1. YRu2P2 [I4/mmm]: BLYP+U density of states within about 0.2 eV of the Fermi energy 0.414 states/eV per atom
2. Ni6Ge2Si [P-6]: r²SCAN density of states within about 0.2 eV of the Fermi energy 0.340 states/eV per atom
3. Ge4PbC3 [P3m1]: PBEsol density of states within about 0.2 eV of the Fermi energy 0.222 states/eV per atom, modulus of rigidity (Hill average) 47.14 GPa, Hill Young's modulus E_H 122.1 GPa, second-order elastic constant C11 156.5 GPa, second-order elastic constant C12 89.72 GPa, second-order elastic constant C13 38.94 GPa
4. AuPd2In [I4/mmm]: LDA (VWN) density of states within about 0.2 eV of the Fermi energy 0.272 states/eV per atom
5. PtPbBiO6 [P312], +2.4% biaxial strain in the (0001) plane, other dimensions held: vdW-DF3-opt2 density of states within about 0.2 eV of the Fermi energy 0.494 states/eV per atom, strain-induced change in total energy 13.13 meV per atom, mean in-plane normal stress in the tension-positive convention 6.141 GPa
6. Zr2NbRh [P4/mmm]: r²SCAN density of states within about 0.2 eV of the Fermi energy 0.960 states/eV per atom, Fermi-surface average of v_F 3.634 10⁵ m/s, intraband plasma frequency ω_p (isotropic average) 4.964 eV, bare in-plane plasma frequency ω_p,ab 5.443 eV, Drude plasma frequency for light polarized along c 3.830 eV, directionally averaged resistivity–mean free path product 9.284 10⁻¹⁶ Ω m²
7. SrMg2Si2 [I4/mmm]: WC density of states within about 0.2 eV of the Fermi energy 0.328 states/eV per atom
8. indium phosphide [Fm-3m], lattice parameters set to ScP values: TM density of states within about 0.2 eV of the Fermi energy 0.450 states/eV per atom, Fermi-surface average of v_F 7.358 10⁵ m/s
9. Zr6AgIn [Pm-3]: HSE06 density of states within about 0.2 eV of the Fermi energy 0.792 states/eV per atom, modulus of rigidity (Hill average) 57.21 GPa, Hill Young's modulus E_H 144.1 GPa, second-order elastic constant C11 201.4 GPa, second-order elastic constant C12 49.31 GPa, second-order elastic constant C44 47.22 GPa
10. zeta′-Au5Sn, +1.5% axial strain in the [0001] direction: PBEsol+D3(BJ) density of states within about 0.2 eV of the Fermi energy 0.272 states/eV per atom
11. BaAu2AgZn2 [P-3m1]: rSCAN density of states within about 0.2 eV of the Fermi energy 0.280 states/eV per atom
12. Nb4Ru3Mo2 [P-3m1]: HISS+SOC (remark: doubtful: the average over energy may be far from the value at the Fermi level itself, and can even change the other way) density of states within about 0.2 eV of the Fermi energy 0.525 states/eV per atom